First-principles data

the gas-phase reaction InCl2(NHiPr) → InCl2(NH2) + propene | PBE0-D3(BJ) (remark: not checked against measurements) | one-step enthalpy of the transition state relative to the reactants at 298 K 251.6 kJ/mol | ΔS‡ (298 K, 1 bar), one step 1 J/(mol K)
vacuum-separated ZrO2 (101) slab containing 5 cation planes and constructed from the tetragonal structure (space group P42/nmc), indexed on a 3.6 × 3.6 × 5.2 Å cell, with 2 × (O replaced by NH) on each face per 45 Å² cell | r2SCAN+rVV10 (remark: not checked against measurements; sensitive to the arrangement of H) | magnitude of the vacuum potential step across the slab 0.00 eV | ionisation energy change ΔIE from the bare film (bulk band-edge reference, two-face average) -0.90 eV
the aqueous cleavage of the Ge-Sn bond of Ge(OH)3-SnH3 (a cluster model of GeSn) by F⁻, 3 further explicit waters, etchant at 1 mol/L, associative path | r2SCAN-D4/SMD//B3LYP-D4 (remark: this method missed its lab check; the change with temperature is unreliable) | common logarithm of the transition-state theory (TST) rate per bond per second in 1 molar etchant at 80 °C -1.8
interstitial H2O (molecular or as 2 OH) in a-In-Ga-Zn-O with In:Ga:Zn = 5:1:6, at a site beside a void where it rests at charge 0 as two hydroxyls, with O bonded to Zn at 2.09 Å, In at 2.27 Å, In at 2.30 Å, and O bonded to Zn at 1.96 Å, Zn at 2.05 Å, Zn at 2.23 Å | HSE06 (relaxed in HSE06) (remark: a learned potential made the glass; not checked against measurements, and a related check on crystals missed; one site in one model; includes a lasting rearrangement of the glass) | E_2OH − E_molecule -0.21 eV